According to DFT (r2SCAN), a sheet of W3S5Se (+2.25% uniaxial strain along a shortest lattice vector, other dimensions held) (remark: doubtful) has an EA of 3.99 eV.